Simulation summary

Compound; Space group; Method; Result
ZrFeIr4Zn2; P4/mmm; r2SCAN; "electric field gradient Vzz at Fe 0.05 ×10²¹ V/m²; quadrupole asymmetry parameter for iron 0.00"
Sc11Ir4Al9; No. 65; r2SCAN; "electric field gradient Vzz at Ir 28.7 ×10²¹ V/m²; quadrupole asymmetry parameter for iridium 0.97; absolute value of the nuclear quadrupole coupling constant of iridium 566 MHz; highest NQR transition frequency for Ir 324 MHz"
MnPtTe4; C2/m; r²SCAN+rVV10; "electric field gradient Vzz at Pt -4.16 ×10²¹ V/m²; quadrupole asymmetry parameter for platinum 0.94"
CrIrPd2; No. 123; r2SCAN; "electric field gradient Vzz at Ir -3.44 ×10²¹ V/m²; quadrupole asymmetry parameter for iridium 0.00"
Mg4IrCu2; No. 166; r2SCAN; "electric field gradient Vzz at Ir -4.95 ×10²¹ V/m²; quadrupole asymmetry parameter for iridium 0.00; absolute value of the nuclear quadrupole coupling constant of iridium 97.6 MHz; highest NQR transition frequency for Ir 48.8 MHz"
Ca4MgPt; F-43m; r2SCAN; "electric field gradient Vzz at Pt 13.4 ×10²¹ V/m²; quadrupole asymmetry parameter for platinum 0.00"
BaPtCuZn; No. 160; r2SCAN; "electric field gradient Vzz at Pt 27.4 ×10²¹ V/m²; quadrupole asymmetry parameter for platinum 0.00"
CaLaIrO6; No. 163; r2SCAN; "electric field gradient Vzz at Ir 10.7 ×10²¹ V/m²; quadrupole asymmetry parameter for iridium 0.00; absolute value of the nuclear quadrupole coupling constant of iridium 212 MHz; highest NQR transition frequency for Ir 106 MHz"
Zr9Ta4Pt; P63/mmc; r2SCAN; "electric field gradient Vzz at Pt 35.1 ×10²¹ V/m²; quadrupole asymmetry parameter for platinum 0.00"
Y6AuZn5; Cmmm; r2SCAN; "electric field gradient Vzz at Au 3.22 ×10²¹ V/m²; quadrupole asymmetry parameter for gold 0.37; absolute value of the nuclear quadrupole coupling constant of gold 42.6 MHz; highest NQR transition frequency for Au 21.8 MHz"
CaLa6Mg; No. 12; r2SCAN; "electric field gradient Vzz at Ca 0.41 ×10²¹ V/m²; quadrupole asymmetry parameter for calcium 0.44; absolute value of the nuclear quadrupole coupling constant of calcium 0.401 MHz; highest NQR transition frequency for Ca 0.084 MHz; electric field gradient Vzz at Mg -0.15 ×10²¹ V/m²; quadrupole asymmetry parameter for magnesium 0.77"
Pt4AuZn; P4/mmm; r2SCAN; "electric field gradient Vzz at Au -2.25 ×10²¹ V/m²; quadrupole asymmetry parameter for gold 0.00; absolute value of the nuclear quadrupole coupling constant of gold 29.8 MHz; highest NQR transition frequency for Au 14.9 MHz"
Mg5Pd2Pt; Pbam; r2SCAN; "electric field gradient Vzz at Pt -2.61 ×10²¹ V/m²; quadrupole asymmetry parameter for platinum 0.44"
Ca2Pt4AuGe3; No. 115; r2SCAN; "electric field gradient Vzz at Au -4.09 ×10²¹ V/m²; quadrupole asymmetry parameter for gold 0.00"
YPdPtZn; No. 160; r2SCAN; "electric field gradient Vzz at Pt 17.9 ×10²¹ V/m²; quadrupole asymmetry parameter for platinum 0.00"
Tl2Au2P2Se6; No. 12; r²SCAN+rVV10; "electric field gradient Vzz at Au -44.7 ×10²¹ V/m²; quadrupole asymmetry parameter for gold 0.19; absolute value of the nuclear quadrupole coupling constant of gold 591 MHz; highest NQR transition frequency for Au 297 MHz"
Cs2SrHg2I6; No. 12; r²SCAN+rVV10; "electric field gradient Vzz at Hg -24.1 ×10²¹ V/m²; quadrupole asymmetry parameter for mercury 0.31; absolute value of the nuclear quadrupole coupling constant of mercury 226 MHz; highest NQR transition frequency for Hg 115 MHz"
Mn2Rh3Pt4; No. 12; r2SCAN; "electric field gradient Vzz at Mn -0.27 ×10²¹ V/m²; quadrupole asymmetry parameter for manganese 0.60"
Ti2IrS6; C2/m; r²SCAN+rVV10; "electric field gradient Vzz at Ir 16.2 ×10²¹ V/m²; quadrupole asymmetry parameter for iridium 0.07"
Ba5Pt2Ge; No. 140; r2SCAN; "electric field gradient Vzz at Pt -19.4 ×10²¹ V/m²; quadrupole asymmetry parameter for platinum 0.21; electric field gradient Vzz at Ge -0.43 ×10²¹ V/m²; quadrupole asymmetry parameter for germanium 0.00; absolute value of the nuclear quadrupole coupling constant of germanium 2.05 MHz; highest NQR transition frequency for Ge 0.342 MHz"
BaCu2Au3; No. 191; r2SCAN; "electric field gradient Vzz at Au 23.4 ×10²¹ V/m²; quadrupole asymmetry parameter for gold 0.63; absolute value of the nuclear quadrupole coupling constant of gold 310 MHz; highest NQR transition frequency for Au 165 MHz"
Y2Ni3AuGa4; P-4m2; r2SCAN; "electric field gradient Vzz at Au -1.18 ×10²¹ V/m²; quadrupole asymmetry parameter for gold 0.00; absolute value of the nuclear quadrupole coupling constant of gold 15.6 MHz; highest NQR transition frequency for Au 7.82 MHz"
Pt3Ga2; No. 194; r2SCAN; "electric field gradient Vzz at Pt -21.1 ×10²¹ V/m²; quadrupole asymmetry parameter for platinum 0.69"
Cu5AuZn2; No. 55; r2SCAN; "electric field gradient Vzz at Au -8.77 ×10²¹ V/m²; quadrupole asymmetry parameter for gold 0.59; absolute value of the nuclear quadrupole coupling constant of gold 116 MHz; highest NQR transition frequency for Au 61.2 MHz"